Simulation summary

compound  symmetry  case  method  remark  result
rhombohedral SrTa3O6  R3m  -  HSE06  -  N(E) within ~0.4 eV of EF 0.294 states/eV per atom
1T-TaS2  P-3m1  Na substituting for Ta, 11.1% Na  r²SCAN+rVV10  -  N(E) within ~0.4 eV of EF 0.350 states/eV per atom
orthorhombic Ru5Si3  Pbam  -  SCAN  -  N(E) within ~0.4 eV of EF 0.737 states/eV per atom
η2-AlCu  C2/m  -  PBEsol+D3(BJ)  -  N(E) within ~0.4 eV of EF 0.208 states/eV per atom
orthorhombic ScNiZn4  Pmma  point defect Hf_{Sc}, 1 out of 4  WC  -  N(E) within ~0.4 eV of EF 0.472 states/eV per atom
trigonal Pt2Al3  P-3m1  point defect Ga_{Pt}, 1 out of 18  r2SCAN  -  N(E) within ~0.4 eV of EF 0.149 states/eV per atom
trigonal ScTiSnN  P-3m1  neutral point defect Sn_{Ti}, 32-atom supercell  PBEsol  -  N(E) within ~0.4 eV of EF 0.463 states/eV per atom
tetragonal CoPdSi  P4/nmm  neutral point defect Si_{Pd}, 24-atom supercell  LDA  -  N(E) within ~0.4 eV of EF 0.656 states/eV per atom
tetragonal PtPdAgGa  P4mm  neutral point defect V_{Ga}, 32-atom supercell  HSE06  -  N(E) within ~0.4 eV of EF 0.221 states/eV per atom
CrRh3  Pm-3m  Pt substituting for Rh, 16.7% Pt  r2SCAN  -  N(E) within ~0.4 eV of EF 1.033 states/eV per atom; near-EF spin polarization 28.97 %; total spin moment ms of the cell 3.641 Bohr magnetons; largest atomic spin magnetic moment 2.812 Bohr magnetons
tetragonal MnFe3N4  I-42m  point defect Co_{Mn}, 1 out of 4  PBEsol  -  N(E) within ~0.4 eV of EF 0.750 states/eV per atom
K2PdNiH6  P-3m1  neutral K interstitial, 30-atom cell  r2SCAN  -  N(E) within ~0.4 eV of EF 0.120 states/eV per atom
ScFe5Ga7  Cm  neutral Fe vacancy (next to 3 Fe and 7 Ga), 26-atom cell  HSE06  -  N(E) within ~0.4 eV of EF 0.282 states/eV per atom; near-EF spin polarization -18.86 %; total spin moment ms of the cell 23.01 Bohr magnetons; largest atomic spin magnetic moment 3.016 Bohr magnetons
cubic TiAu2Al  Fm-3m  point defect Pt_{Au}, 1 out of 16  WC  -  N(E) within ~0.4 eV of EF 0.626 states/eV per atom
tetragonal Ag8Sn  I4/mmm  point defect Cu_{Ag} (next to 10 Ag and 2 Sn), 1 out of 24  LDA  -  N(E) within ~0.4 eV of EF 0.275 states/eV per atom
tetragonal Fe6Co4PdNi  P4mm  point defect Mn_{Co} (next to 5 Co and 8 Fe), 25% Mn-doped  AM05  -  N(E) within ~0.4 eV of EF 1.100 states/eV per atom; near-EF spin polarization -38.87 %; total spin moment ms of the cell 22.38 Bohr magnetons; largest atomic spin magnetic moment 2.803 Bohr magnetons
trigonal TiNi2Si6  P-3m1  -  vdW-DF-cx  -  N(E) within ~0.4 eV of EF 0.383 states/eV per atom
orthorhombic TiTaW4  Cmmm  point defect Hf_{Ti}, 1 out of 6  r2SCAN  -  N(E) within ~0.4 eV of EF 0.680 states/eV per atom
tetragonal Sr2Ni4AlGe3  P-4m2  neutral point defect V_{Ge} (4-fold site), 30-atom supercell  PBEsol  -  N(E) within ~0.4 eV of EF 0.683 states/eV per atom
monoclinic Mg3Hf2TaN6  C2/m  neutral point defect V_{Mg} (site 2 of 2), 36-atom supercell  r2SCAN  -  N(E) within ~0.4 eV of EF 0.093 states/eV per atom
trigonal Rh7Co2  P-31m  neutral point defect V_{Co}, 27-atom supercell  PBEsol  not the ground state  N(E) within ~0.4 eV of EF 1.492 states/eV per atom; near-EF spin polarization -0.13 %; total spin moment ms of the cell 9.955 Bohr magnetons; largest atomic spin magnetic moment 1.669 Bohr magnetons
tetragonal W2Ir9Pt  P4/mmm  neutral point defect V_{W}, 48-atom supercell  PBEsol  -  N(E) within ~0.4 eV of EF 0.775 states/eV per atom
rhombohedral Ca2RuGa  R3m  -  PBEsol  -  N(E) within ~0.4 eV of EF 0.672 states/eV per atom
trigonal TiCo2P2  P-3m1  point defect Fe_{Co}, 16.7% Fe-doped  LAK  -  N(E) within ~0.4 eV of EF 0.704 states/eV per atom